Computed values

## AuAlS2 [R-3m], holes
HSE06 + spin-orbit coupling results
thermopower at 600 K for a doping level of 1e+18 cm⁻³: 733 uV/K
thermopower at 600 K for a doping level of 1e+19 cm⁻³: 535 uV/K
thermopower at 600 K for a doping level of 1e+20 cm⁻³: 340 uV/K
thermopower at 600 K for a doping level of 1e+21 cm⁻³: 170 uV/K